With r2SCAN-D4/SMD//B3LYP-D4, we obtain for the corner-site SiF-Si bond of a Si10 cluster model of H-terminated Si(111), oxidized in water by a H₂O₂ + NH₃ mixture (3 further explicit waters, etchant at 1 mol/L, its parts already together, multistep oxidation) (remark: this method missed its lab check) a Gibbs free energy barrier at 25 °C (largest rise from the reactants or any preceding minimum) of 34.3 kJ mol⁻¹ and a base-10 logarithm of the per-bond Eyring rate in s⁻¹ at 25 °C and a pre-associated etchant concentration of 1 mol L⁻¹ of 6.8.
Calculations on AlCl₃ on CH₃O-covered, Al-terminated Al₃Ta(110) (CH₃O coverage 8.6 nm⁻²) (1.4 nm² cell) with rev-vdW-DF2 (remark: this method missed its lab check on clean surfaces; the surface itself rearranges; the layer rearranges into a lower form than its reference; it may split as it lands) yield a surface binding energy of the adsorbate, E_b (negative if bound) of -0.52 eV.
Calculations on a Hf atom (in C6H17HfN2O; bonded to 2 N and O, and to 2 O of the surface) of the adsorbed product of the step O-Hf(NEtMe)3* + H2O → O-Hf(NEtMe)2(OH)* + HNEtMe (earlier: Hf(NEtMe)4 binds at O-H and loses NEtMe as HNEtMe) on amorphous Ta₂O₅ surface with OH at an areal density of 4.7 nm⁻² (coverage 0.79 per nm²) with r2SCAN ΔSCF on r2SCAN+rVV10 geometries (remark: its lab check passed, but had no case like this; one small patch, and a learned potential made the glass; the surface is metastable, as it has a lower form; its calibration, in a metal, may not carry over; the product may have lower forms; less sure for a transition metal in a compound) yield a Hf 4f7/2 core-level binding energy (CLBE, from the surface's pre-adsorption vacuum level, aligned to one measured peak) of 20.44 eV.
With HSE06 on r2SCAN geometries, we obtain for a Zn atom (bonded to 4 O; 2.44 Å from the defect) at interstitial H (charge -1; as a hydroxyl; nearest metals Ga at 2.4 Å, Zn at 2.4 Å, Zn at 2.5 Å, Zn at 2.6 Å and Zn at 2.7 Å) in amorphous Ga-Zn-O with Ga:Zn = 1:2 (remark: such values missed their lab check; a learned potential made the glass; metals trap two of the electrons, and in HSE06 such forms are almost never as stable as charge +1) an electric quadrupole interaction constant C_Q(⁶⁷Zn) of 31.3 MHz.
With r2SCAN+rVV10 on rev-vdW-DF2 geometries, we obtain for an ordered monolayer of the thiol C6HF5S (R-SH → RS* + ½ H2, R = pentafluorophenyl) on bare Mo(110) (4.09 molecules per nm², 2 per cell) (remark: this kind of calculation missed its lab check; such changes were mostly too negative) a work-function modification Δϕ due to the coating of 0.10 eV.
With r2SCAN, we obtain for Si on Zr's site next to Ta on Zr's site in monoclinic ZrO2 (space group P21/c) (charge -1, C1 symmetry, atom: the defect's Si, with 3 O as neighbours) an on-site force constant along the stiffest axis (all other atoms fixed) of 20.6 eV/Å², an on-site force constant along the intermediate principal axis (all other atoms fixed) of 16.9 eV/Å² and a lowest eigenvalue of the single-atom Hessian (all other atoms frozen) of 14.8 eV/Å².
With transition-state theory on PBEsol with r2SCAN+rVV10's prefactor, we obtain for a single Au adatom at a B step (with a triangular microfacet) of Ag(111) (remark: the same calculation in r2SCAN+rVV10 missed its lab check on barriers; only a scale, as the barrier is under 3 kT) an intralayer hop rate per path on the terrace, 100 °C of 8.3e+10 s⁻¹, an intralayer hop rate per path on the terrace, 250 °C of 1.8e+11 s⁻¹ and an intralayer hop rate per path on the terrace, 400 °C of 2.7e+11 s⁻¹.
Calculations on SiH₃CH₃ on Ti-covered, Si-terminated TiSi₂(111) (C54 phase, Ti coverage 17.6 nm⁻²) (1.36 nm² cell) with optB88-vdW//rev-vdW-DF2 (remark: the same calculation in rev-vdW-DF2 missed its lab check on clean surfaces; the program warned about an electronic state; an adsorbed state may be short-lived; it may split as it lands) yield a surface binding energy of the adsorbate, E_b (negative if bound) of -2.12 eV.
With r2SCAN, we obtain for the 16 O atoms (those within 4 Å of the defect) at an O vacancy with one H 2.3 Å away (charge -1; as H on metal; the missing O was bonded to 3 In; the metals nearest to the vacant site are In at 1.3 Å, In at 2.0 Å, In at 2.5 Å, In at 3.7 Å and In at 3.8 Å) in amorphous In-Ga-O with In:Ga = 3:1 (remark: not checked against measurements; a learned potential made the glass; the structure isn't a minimum in HSE06; it may ionize in a larger cell; metals trap two of the electrons, and in HSE06 such forms are almost never as stable as charge +1; without the cell's charged background, about 0.2 eV higher per unit of positive charge) an average initial-state O 1s core-level binding energy shift relative to the same atoms in the defect-free structure of -0.03 eV.
With DD-PBE0 on HSE06 geometries, we obtain for Ag on Zn's site next to a vacancy of Zn in wurtzite ZnO (space group P63mc) (charge 0, spin 1/2, about Cs symmetry, nucleus: Zn with 4 O at 1.94 to 2.01 Å, 2.01 Å from the atom with the most spin) a ⁶⁷Zn quadrupolar coupling constant C_Q of 18.2 MHz and a net spin within the atom's Voronoi cell of 0.004 electrons.
Calculations on one S atom on free-standing monolayer 1H-MoS2 with two S vacancies, one in each face and as close as they can be with HSE06-D3(BJ) on r2SCAN+rVV10 geometries (remark: r2SCAN+rVV10 missed the one such barrier measured; bonds of the sheet break open; changing places with one of the sheet's atoms may be far easier; partly strain, at r2SCAN+rVV10's lattice constant) yield an energy at the permeation saddle point (free-atom limit taken as zero) of -4.03 eV and a TS energy for passing through the layer relative to the pristine-layer adatom of -1.94 eV.
With optB86b-vdW on r2SCAN geometries, we obtain for Zr diffusion via vacancies in NiAl (space group Pm-3m, cubic) (starting from Zr on Ni's site and a vacancy of Ni, whose lowest pair has Zr moved to Al's site) (remark: the same calculation in r2SCAN missed its lab check; an upper bound) a Q at fixed vacancy concentration of 2.17 eV.